compound & symmetry & system & functional & remark & migration barrier for diffusion along [010] (without zero-point energy) [eV] & migration barrier for diffusion along [010] (with zero-point energy from r2SCAN) [eV] \\
\hline
Ni2Si & Pnma & P migration by the interstitial mechanism, at rest P takes a site of Si and pushes that atom out & RPBE on rescaled r2SCAN geometries & not checked against measurements; the lowest interstitial has a host atom off its site, which may take a high barrier to reach; in the undisturbed crystal it would dissolve less, bind to vacancies more strongly and perhaps move faster; the small cell strains the saddle, raising its energy; reaching this path from the most stable site may cost more & 0.62 & 0.60 \\